Calculated properties

* CdAlAsSe [R3m, No. 160], Bi substituting for Se: r2SCAN+rVV10, against HSE06's band edges donor level below the CBM 1.62 eV, acceptor ionization energy ΔE_A from the valence band edge 1.11 eV, depth ΔE of the deepest defect level from the closer of E_c and E_v 0.90 eV
* stannite Ag₂ZnGeS₄: r2SCAN+rVV10 modulus of rigidity 20 GPa, Young's modulus 54 GPa
* Ga₃O₃N [Ima2, No. 46]: HSE calculated minimum direct energy gap 2.56 eV, calculated band gap with SOC 2.56 eV
* Ruddlesden–Popper Ba₃Zr₂O₇, F at an interstitial site: r²SCAN interstitial fluorine binding energy 1.97 eV, relaxation volume of one F interstitial 8.5 Å3, F-induced change in net cell magnetic moment (one atom added) 1 μ_B
* Ag₁₈Bi₅WSe₁₈ [P1, No. 1]: r2SCAN+rVV10 mass density 7.73 g cm⁻³, crystal binding energy relative to isolated atoms 3.16 eV atom⁻¹
* Na4Ti5O12 [P-3]: r2SCAN+rVV10 net spin moment 0.00 Bohr magnetons per atom
* Mn₅Ga₂Si [C2/m, No. 12], elements: metals: r²SCAN minimum swap energy ΔE_swap over pairs of unlike atoms -0.20 eV
* Ag2HgSe2 [P21/c]: r²SCAN volume per atom 23.0 Å³ per atom